[DFT (r2SCAN)] SnIn2Mg5 [I4/mmm]: average net Bader charge per Mg atom = 1.28 e, average net Bader charge per In atom = -1.46 e, average net Bader charge per Sn atom = -3.49 e
[r2SCAN+U] NiMg30BaO32 [P4/mmm]: DOS effective mass md* of the conduction band = 14 m₀, effective density of states in the conduction band at 300 K = 1.3e+21 cm⁻³, gap to the next-higher conduction band in the same spin channel = 0.28 eV, hole eff. mass = 5.7 m₀, density of states effective mass of holes = 8.0 m₀, effective density of states in the valence band at 300 K = 5.6e+20 cm⁻³